| Formula | Case | Theory | Remark | Lowest formation energy of an interfacial Ir vacancy (against bulk Ir) [eV] | Lowest formation energy of an interfacial Ir interstitial (against bulk Ir) [eV] |
|---|---|---|---|---|---|
| coincidence interface of Ir(111) with O-terminated α-quartz SiO2(0001) | matched at 13:4 surface cells, rotated by 13.9°, SiO2 strained by -0.4% and -0.4% | DFT (r2SCAN) | an idealized interface; the partner has distorted | 0.40 | 0.84 |
| coincidence interface of Ir(111) with β-Si3N4(0001) | matched at 25:3 surface cells, rotated by 30°, Si3N4 strained by 3.2% and 3.2% | DFT (r2SCAN) | an idealized interface | 0.36 | 1.64 |
| coincidence interface of Ir(111) with two sheets of graphene | matched at 13:16 surface cells, rotated by 13.9°, graphene strained by -0.5% and -0.5% | r2SCAN+rVV10 | an idealized interface | 1.24 | 1.09 |